| crystal | symmetry | theory | result |
|---|---|---|---|
| Ba3IrN3 | P6_3/m, no. 176 | r2SCAN | abs(C_Q) for N 1.00 MHz; frequency of the uppermost N NQR line 0.771 MHz |
| TaNi9Ge2 | P4/mmm, no. 123 | r2SCAN | abs(C_Q) for Ge 3.60 MHz; frequency of the uppermost Ge NQR line 0.600 MHz |